Calculated properties

When BuOH adsorbed on Ru(0001), with a quarter layer of O in hcp hollows (2×2) (coverage 0.99 per nm², intact) is calculated with r2SCAN+rVV10, the minimum O-Ru distance between adsorbate O and surface Ru is 2.24 Å, the shortest O-H···O hydrogen bond length, from the adsorbate's H to the acceptor is 2.07 Å, the maximum change in C–O bond length upon adsorption is 0.032 Å and the maximum change in O–H bond length upon adsorption is 0.012 Å.
When the gas-phase ligand exchange MoH2Cp2 + AlH3 → MoH3Cp + AlH2Cp is calculated with transition-state theory with Eckart tunneling on PBE0-D3(BJ)//ωB97X-D3(BJ) (remark: not checked against measurements; in ωB97M-V at 300 °C it's limited by the products' separation, so only an upper bound; needs a change of spin, so may be far slower), the log10 of the high-pressure rate constant k_∞ (cm³ molecule⁻¹ s⁻¹) on the triplet potential energy surface at T = 100 °C is -37.8, the log10 of the high-pressure rate constant k_∞ (cm³ molecule⁻¹ s⁻¹) on the triplet potential energy surface at T = 200 °C is -30.8, the log10 of the high-pressure rate constant k_∞ (cm³ molecule⁻¹ s⁻¹) on the triplet potential energy surface at T = 300 °C is -26.2 and the log10 of the high-pressure rate constant k_∞ (cm³ molecule⁻¹ s⁻¹) on the triplet potential energy surface at T = 400 °C is -23.0.
When the reaction SiHCl* → SiH* + Cl* on Si-terminated Mo3Si(110) is calculated with harmonic transition-state theory on optB88-vdW//rev-vdW-DF2 (remark: the same calculation in rev-vdW-DF2 missed its lab check on barriers), the log₁₀ of the forward rate constant k_f (s⁻¹) at 200 °C is 8.9, the log₁₀ of the forward rate constant k_f (s⁻¹) at 300 °C is 9.6, the log₁₀ of the forward rate constant k_f (s⁻¹) at 400 °C is 10.1 and the log10(k_rev/s⁻¹) at 300 °C, per site at unit coverages is 9.9.
When gaseous SbOF2⁻ (singlet, anion of: difluorooxoantimony) is calculated with ωB97X-D3(BJ), the ZPE correction is 0.158 eV.
When an O atom (bonded to 2 In and 1 Ga; 2.83 Å from the defect) at an O vacancy holding one H (charge +1; as H on metal; the missing O was bonded to 2 Ga and 1 Zn; nearest metals Ga at 1.7 Å, Ga at 1.9 Å, Zn at 2.3 Å, Ga at 3.6 Å and In at 3.8 Å) in a-InGaZnO4 at a low density of 4.75 g/cm³ is calculated with DFT (r2SCAN) (remark: such values missed their lab check; a learned potential made the glass), the ¹⁷O C_Q is 5.22 MHz and the quadrupolar asymmetry parameter η_Q is 0.65.
We ran ωB97M-V//r2SCAN+rVV10 on hexafluoroacetylacetone (enol) adsorbed on amorphous SiO2 with 4.1 Si-CH3 per nm² (coverage 0.69 per nm², reacted: C6H5O2F6 (with CH3 from the surface, on Si)) (remark: not checked against measurements; one small patch, and a learned potential made the glass; other products may be lower) and found that its reaction energy for chemisorption from the gas, with reaction at the surface (negative = exothermic) is -1.80 eV.
We ran ωB97M-V/SMD//B3LYP-D4 with no outer waters on aqueous [AlCl(OH)(H2O)4]⁺ (octahedral, singlet) and found that its highest occupied orbital eigenvalue ε_H is -10.292 eV, its E_LUMO (possibly a diffuse state) is 0.356 eV, its solvation energy from a continuum solvent model is -379.0 kJ mol⁻¹ and its dipole moment in the center-of-mass frame is 10.55 D.
We ran optB88-vdW//rev-vdW-DF2 on TaCp2 adsorbed on Si-terminated TaSi2(10-12) (remark: the same calculation in rev-vdW-DF2 missed its lab check) and found that its formation energy referenced to solid Ta and gas-phase CH4 and H2 is 9.89 eV.
We ran RPBE on V_Rh-V_Si divacancy in RhSi in Pnma, #62 (remark: the same calculation in r2SCAN missed its lab check on diffusion in compounds; a lower path may exist) and found that its E_m (∥ a) is 1.42 eV, its activation energy for diffusion along a (formation + migration), stoichiometric crystal at 300 °C is 4.51 eV, its b-axis migration barrier is 1.37 eV, its activation energy Q for diffusion ∥ b, defect formation energy plus migration barrier, stoichiometric compound at 300 °C is 4.46 eV, its migration barrier along the b axis relative to the lowest metastable state on the path is 1.14 eV and its migration barrier along c is 1.94 eV.
We ran r2SCAN+rVV10 on one xenon atom on defect-free free-standing hexagonal bilayer SiO2 (in its well within the opening) and found that its total magnetization is 0.00 Bohr magnetons.
When a Ga atom (with a share of the trapped electrons; neighbours O at 1.87, 1.88 and 1.89 Å; nearest metal Ga at 2.55 Å; 1.83 Å from the defect) at an O vacancy (charge 0; the missing O was bonded to 2 Ga and 1 Zn; nearest metals Ga at 1.5 Å, Ga at 1.8 Å, Ga at 3.2 Å, Zn at 3.3 Å and Zn at 3.4 Å) in amorphous 1:1:2 indium-gallium-zinc oxide is calculated with DFT (r2SCAN) (remark: a learned potential made the glass; includes a lasting rearrangement of the glass), the gain ΔN_s in sphere-integrated s-state occupation, referenced to the same atom in the defect-free system is 0.07.
We ran transition-state theory with Eckart tunneling on PW6B95-D3(BJ)//ωB97X-D3(BJ) on the gas-phase silylation Ru(C2H5)Cp(CO)2 + SiH4 → Ru(SiH3)Cp(CO)2 + C2H6 (remark: not checked against measurements; part of the path wasn't followed, so the barrier may be higher) and found that its log10(k_∞/cm³ molecule⁻¹ s⁻¹) at 100 °C is -35.0, its log10(k_∞/cm³ molecule⁻¹ s⁻¹) at 200 °C is -30.3, its log10(k_∞/cm³ molecule⁻¹ s⁻¹) at 300 °C is -27.3 and its log10(k_∞/cm³ molecule⁻¹ s⁻¹) at 400 °C is -25.1.
We ran r2SCAN+rVV10 on ZrCl4 on GaN(0001) with the top Ga atoms 75% OH- and 25% H2O-covered (coverage 0.95 per nm², reacted: split into ZrCl3 (on O) and Cl (on Ga), 1 Zr-Cl bond opened) (remark: not checked against measurements; the slab has an unscreened polarization field; the surface is metastable, as it has a lower form; other products may be lower) and found that its reaction energy for chemisorption from the gas, with reaction at the surface (negative = exothermic) is -2.79 eV.
We ran r2SCAN+rVV10 on Si0.5Ge0.5(100)-(2×1) with Cl-capped dimers (one Cl per dimer atom) and adsorbed H2O2 (molecularly adsorbed at 0.82 per nm²) (remark: one random arrangement of the alloy; at best metastable, as a reacted form is lower in r2SCAN+rVV10) and found that its deformation energy of the substrate is 0.21 eV, its adsorbate strain energy (distortion/interaction analysis) is 0.08 eV, its adsorbate-surface interaction energy E_int at the adsorbed geometry is -0.69 eV, its nonlocal dispersion contribution to the adsorption energy is -0.26 eV, its ZPE change on adsorption is 0.06 eV and its highest harmonic wavenumber of the adsorbate is 3566 1/cm.
When an In atom (bonded to 6 O; 2.71 Å from the defect) at an O vacancy holding two H (charge +2; as one H on metal and a hydroxyl; the missing O was bonded to 2 In and 1 Zn; nearest metals In at 1.9 Å, Zn at 2.3 Å, In at 2.6 Å, Ga at 2.9 Å and Ga at 3.3 Å) in amorphous 3:2:1 indium-gallium-zinc oxide is calculated with HSE06 on r2SCAN geometries (remark: such values missed their lab check, which had only other elements; a learned potential made the glass), the ¹¹⁵In quadrupole coupling C_Q (eQV_zz/h) is -314 MHz.
When N in place of O at the head-to-tail 90° domain wall on (011) in polar orthorhombic (Pca21) Hf0.5Zr0.5O2 (a twin that exchanges b and c, by the operation (a,c,b), cations ordered in planes that alternate along a, charge -1, defect at (0.25, 0.75, 0.75) of the non-polar parent's cell, 3-fold O site, one defect per 75 Å² of wall, wall moving with oxygen staying in its cation tetrahedron) is calculated with HSE06 on r2SCAN+rVV10 geometries (remark: not checked against measurements; the periodic cell distorts the wall's potential step; the wall slides freely from some places; uncorrected for its images' field, which can attract the wall), the overall DW propagation barrier across the defect site (easier direction) is 0.171 eV and the overall energy barrier for the domain wall to pass the defect, harder direction is 0.201 eV.